Calculated properties

## orthorhombic Bi3Zr2Hf (Cmcm, No. 63)
r2SCAN+rVV10 results
elastic constant (C11): 127 GPa
elastic constant (C12): 57.3 GPa
elastic constant (C13): 78.9 GPa
elastic constant (C22): 185 GPa
elastic constant (C23): 41.3 GPa
elastic constant (C33): 193 GPa

## monoclinic BaRb2O2 (P2_1/c, No. 14)
r2SCAN+rVV10 results
elastic constant (C11): 50.7 GPa
elastic constant (C12): 16.8 GPa
elastic constant (C13): 19.3 GPa
elastic constant (C22): 35.8 GPa
elastic constant (C23): 13.2 GPa
elastic constant (C33): 48.3 GPa

## monoclinic C8H12MnN10O2 (Cc, No. 9)
r2SCAN+rVV10 results
elastic constant (C11): 17.3 GPa
elastic constant (C12): 21.5 GPa
elastic constant (C13): 11.1 GPa
elastic constant (C22): 67.0 GPa
elastic constant (C23): 21.4 GPa
elastic constant (C33): 28.1 GPa

## orthorhombic InRu6Hf5 (Immm, No. 71)
r2SCAN meta-GGA results
elastic constant (C44): 93.7 GPa
elastic constant (C55): 129 GPa
elastic constant (C66): 93.4 GPa

## trigonal Ga2Mn3VC2 (P3m1, No. 156)
r2SCAN meta-GGA results
elastic constant (C11): 294 GPa
elastic constant (C12): 88.6 GPa
elastic constant (C13): 97.8 GPa
elastic constant (C33): 305 GPa
elastic constant (C44): 111 GPa
elastic constant (C14): -3.1 GPa

## monoclinic ordered CuGa0.5Al0.5SeS (C2, No. 5)
r2SCAN meta-GGA results
elastic constant (C44): 47.2 GPa
elastic constant (C55): 21.6 GPa
elastic constant (C66): 48.0 GPa
elastic constant (C15): 0.6 GPa
elastic constant (C25): -0.3 GPa
elastic constant (C35): -0.1 GPa

## C8H10Br2MnN4O2 (C2/c)
r2SCAN+rVV10 results
elastic constant (C46): -0.8 GPa

## triclinic ordered Rb3.5Na0.5ZnO3 (P-1, No. 2)
r2SCAN meta-GGA results
elastic constant (C11): 50.6 GPa
elastic constant (C12): 26.7 GPa
elastic constant (C13): 24.3 GPa
elastic constant (C22): 42.2 GPa
elastic constant (C23): 20.3 GPa
elastic constant (C33): 50.8 GPa

## C14H14CdN2O5S2 (C2/c)
r2SCAN+rVV10 results
elastic constant (C44): 5.7 GPa
elastic constant (C55): 7.9 GPa
elastic constant (C66): 4.2 GPa
elastic constant (C15): -13.9 GPa
elastic constant (C25): -2.1 GPa
elastic constant (C35): 2.0 GPa

## tetragonal Bi5SnSr8 (I-4, No. 82)
r2SCAN+rVV10 results
elastic constant (C11): 66.0 GPa
elastic constant (C12): 12.1 GPa
elastic constant (C13): 14.1 GPa
elastic constant (C33): 68.8 GPa
elastic constant (C44): 15.2 GPa
elastic constant (C66): 13.0 GPa

## hexagonal Zn2PdMg3Y3 (P-62m, No. 189)
r2SCAN meta-GGA results
elastic constant (C11): 94.6 GPa
elastic constant (C12): 39.3 GPa
elastic constant (C13): 56.3 GPa
elastic constant (C33): 75.4 GPa
elastic constant (C44): 43.9 GPa

## tetragonal InPdPt2 (P4/mmm, No. 123)
r2SCAN meta-GGA results
elastic constant (C11): 246 GPa
elastic constant (C12): 185 GPa
elastic constant (C13): 170 GPa
elastic constant (C33): 245 GPa
elastic constant (C44): 69.4 GPa
elastic constant (C66): 90.7 GPa

## orthorhombic SnIrMgCa (Cmc2_1, No. 36)
r2SCAN meta-GGA results
elastic constant (C44): 35.0 GPa
elastic constant (C55): 61.2 GPa
elastic constant (C66): 30.8 GPa

## SrCo3O(PO4)3 (P21/m)
r2SCAN+U results
elastic constant (C11): 109 GPa
elastic constant (C12): 60.3 GPa
elastic constant (C13): 66.1 GPa
elastic constant (C22): 222 GPa
elastic constant (C23): 83.0 GPa
elastic constant (C33): 177 GPa

## monoclinic RuLa2CaO6 (P2_1/c, No. 14)
r2SCAN meta-GGA results
elastic constant (C44): 56.7 GPa
elastic constant (C55): 48.0 GPa
elastic constant (C66): 59.7 GPa
elastic constant (C15): 3.3 GPa
elastic constant (C25): -7.6 GPa
elastic constant (C35): -3.1 GPa

## orthorhombic ZnLa3Si3 (Imm2, No. 44)
r2SCAN meta-GGA results
elastic constant (C11): 148 GPa
elastic constant (C12): 48.5 GPa
elastic constant (C13): 31.4 GPa
elastic constant (C22): 118 GPa
elastic constant (C23): 43.7 GPa
elastic constant (C33): 139 GPa

## monoclinic Ir2Y2Si (C2/c, No. 15)
r2SCAN meta-GGA results
elastic constant (C44): 31.9 GPa
elastic constant (C55): 50.5 GPa
elastic constant (C66): 50.1 GPa
elastic constant (C15): -18.6 GPa
elastic constant (C25): 11.9 GPa
elastic constant (C35): -12.4 GPa

## monoclinic Co4MgO8 (C2/m, No. 12)
r2SCAN+U results
elastic constant (C44): 41.2 GPa
elastic constant (C55): 36.6 GPa
elastic constant (C66): 122 GPa
elastic constant (C15): -2.6 GPa
elastic constant (C25): -1.6 GPa
elastic constant (C35): -1.3 GPa

## monoclinic ordered ZnSiAs0.5P1.5 (C2, No. 5)
r2SCAN meta-GGA results
elastic constant (C11): 165 GPa
elastic constant (C12): 63.5 GPa
elastic constant (C13): 41.1 GPa
elastic constant (C22): 142 GPa
elastic constant (C23): 60.9 GPa
elastic constant (C33): 165 GPa

## triclinic C5H16CdCl2O9P2 (P-1, No. 2)
r2SCAN+rVV10 results
elastic constant (C45): 0.0 GPa
elastic constant (C46): 0.4 GPa
elastic constant (C56): -0.7 GPa

## RbInS2 (C2/c)
r2SCAN+rVV10 results
elastic constant (C44): 7.7 GPa
elastic constant (C55): 7.7 GPa
elastic constant (C66): 22.7 GPa
elastic constant (C15): 0.1 GPa
elastic constant (C25): 0.1 GPa
elastic constant (C35): -0.1 GPa

## monoclinic PtNiS4 (C2/m, No. 12)
r2SCAN+rVV10 results
elastic constant (C11): 45.4 GPa
elastic constant (C12): 55.2 GPa
elastic constant (C13): 37.7 GPa
elastic constant (C22): 204 GPa
elastic constant (C23): 45.9 GPa
elastic constant (C33): 160 GPa

## rhombohedral PtIr3 (R-3m, No. 166)
r2SCAN meta-GGA results
elastic constant (C11): 617 GPa
elastic constant (C12): 232 GPa
elastic constant (C13): 204 GPa
elastic constant (C33): 607 GPa
elastic constant (C44): 153 GPa
elastic constant (C14): 28.5 GPa

## ZrRh2Si2 (P21/m)
r2SCAN meta-GGA results
elastic constant (C46): -24.4 GPa

## triclinic C14H28CoNa2O20 (P-1, No. 2)
r2SCAN+U+rVV10 results
elastic constant (C45): 4.5 GPa
elastic constant (C46): -1.4 GPa
elastic constant (C56): -0.5 GPa

## Rh2CuInB (P4/mmm)
r2SCAN meta-GGA results
elastic constant (C11): 376 GPa
elastic constant (C12): 134 GPa
elastic constant (C13): 94.6 GPa
elastic constant (C33): 317 GPa
elastic constant (C44): 31.5 GPa
elastic constant (C66): 100 GPa

## monoclinic ordered Ta0.5Nb0.5W2 (C2/m, No. 12)
r2SCAN meta-GGA results
elastic constant (C46): 0.6 GPa

## C6H4CuN2O10 (C2/c)
r2SCAN+rVV10 results
elastic constant (C46): -0.4 GPa

## monoclinic ScCa2SbO6 (P2_1/m, No. 11)
r2SCAN meta-GGA results
elastic constant (C11): 261 GPa
elastic constant (C12): 91.2 GPa
elastic constant (C13): 113 GPa
elastic constant (C22): 292 GPa
elastic constant (C23): 92.4 GPa
elastic constant (C33): 285 GPa

## ScNi5Al4 (P4/mmm)
r2SCAN meta-GGA results
elastic constant (C11): 192 GPa
elastic constant (C12): 139 GPa
elastic constant (C13): 140 GPa
elastic constant (C33): 222 GPa
elastic constant (C44): 104 GPa
elastic constant (C66): 115 GPa

## monoclinic Sn2Cr3Mn3O16 (Cm, No. 8)
r2SCAN+U results
elastic constant (C46): -2.6 GPa

## La2Fe2Si2N (C2/m)
r2SCAN meta-GGA results
elastic constant (C44): 68.3 GPa
elastic constant (C55): 35.9 GPa
elastic constant (C66): 59.7 GPa
elastic constant (C15): -2.5 GPa
elastic constant (C25): 7.6 GPa
elastic constant (C35): -28.6 GPa